Simulation summary

AlCaLaO6Ti (F-43m) by SevenNet-0 (machine-learned potential) -> volume 11.4 A^3/atom